{"formula": "layered CoLiO₂", "sg": "R-3m, rhombohedral", "xc": "PBEsol", "lowest optical phonon frequency at Γ (imaginary shown as negative) [1/cm]": 247.2}
{"formula": "CuO2F", "sg": "C2221", "case": "on the lattice of AuO2F", "xc": "HSEsol", "computed minimum direct energy gap [eV]": 1.515}